Simulation summary

Task: estimate the r2SCAN result for RbAuF6 (R-3).
Answer: electron effective mass 9.50 m₀

Task: estimate the r2SCAN result for Ca3Co2Ga3 (C2/m).
Answer: average Ca Bader charge 1.33 e, average Co Bader charge -0.68 e and average Ga Bader charge -0.87 e

Q: What does r²SCAN+rVV10 give for Tl₂SnGeI₆ (P4mm)?
A: The mean Bader basin volume V_Bader of Tl is 40.0 Å³, the mean Bader basin volume V_Bader of Sn is 23.4 Å³, the mean Bader basin volume V_Bader of Ge is 19.3 Å³ and the mean Bader basin volume V_Bader of I is 50.0 Å³.

Q: What does r2SCAN give for CuGa₃As₂Se₂ (P4̄m2)?
A: The average Cu Bader charge is 0.41 e, the average Ga Bader charge is 0.86 e, the average As Bader charge is -0.76 e and the average Se Bader charge is -0.74 e.

Q: What does r2SCAN give for Ni₂As₃ (R3̄c)?
A: The magnitude of CQ(As) is 92.3 MHz and the highest nuclear quadrupole resonance frequency of arsenic is 47.9 MHz.

Q: What does r²SCAN+rVV10 give for PbSnCl4 (P21/c)?
A: The formation enthalpy is -1.28 eV/atom.

Q: What does r²SCAN+rVV10 give for KThPt₂Sb₂ (P3̄m1)?
A: The average K Bader charge is 0.78 e, the average Th Bader charge is 2.06 e, the average Pt Bader charge is -1.29 e and the average Sb Bader charge is -0.13 e.

Q: What does r2SCAN give for Rh3SbTe (Pmc21)?
A: The volume per atom is 19.4 Å^3/atom.

Task: estimate the r2SCAN result for Ti₄GaGe₇ (I4̄m2).
Answer: C_abs/V of a small sphere in water (400–700 nm) 9.0 μm²/μm³ and C_abs/V of a small sphere in water (700–1350 nm) 3.4 μm²/μm³

Task: estimate the r2SCAN result for Ti₃Ir₂Zn (P3̄m1).
Answer: bare intraband plasma frequency ħω_p 4.06 eV, smallest eigenvalue of the unscreened plasma frequency tensor 3.14 eV, lowest plasmon energy 15.15 eV, −ε′/ε″ (633 nm) 0.10, solar absorptance at zero transmittance 42 % and T_vis of a 10 nm film 27 %

Q: What does r2SCAN give for YMg₆Zn₂ (P4/mmm)?
A: The real dielectric function ε1(633 nm) is -21 and the imaginary part of the dielectric constant at a wavelength of 633 nm is 23.

Q: What does r²SCAN+U give for Co₂FeO₄ (iron cobaltite) (Imma)?
A: The shear modulus G is 74.5 GPa, the Young's modulus is 197 GPa, the ν is 0.32, the density is 5.57 g cm⁻³, the bulk modulus B is 186 GPa and the universal elastic anisotropy index is 0.58.

Task: estimate the r2SCAN result for BaZnV₂O₇ (barium zinc pyrovanadate) (P2₁/c).
Answer: principal EFG component Vzz at the Ba site 10.2 ×10²¹ V/m², (Vxx − Vyy)/Vzz at the Ba site 0.59, magnitude of CQ(Ba) 58.3 MHz, highest nuclear quadrupole resonance frequency of barium 30.8 MHz, principal EFG component Vzz at the Zn site -5.48 ×10²¹ V/m² and (Vxx − Vyy)/Vzz at the Zn site 0.95

Q: What does r2SCAN give for Ca5Ni6Ge6 (Im-3m)?
A: The ε2 at 3 eV excluding the intraband (Drude) term is 8.3 and the ε2 at 5 eV excluding the intraband (Drude) term is 7.1.

Task: estimate the r2SCAN result for Zn₄Al₅ (I4/mmm).
Answer: real dielectric function ε1(633 nm) -19 and imaginary part of the dielectric constant at a wavelength of 633 nm 37

Task: estimate the r2SCAN result for Hf₃Rh₂Au₃ (P6̄2m).
Answer: mean Bader basin volume V_Bader of Hf 13.0 Å³, mean Bader basin volume V_Bader of Rh 19.3 Å³ and mean Bader basin volume V_Bader of Au 22.2 Å³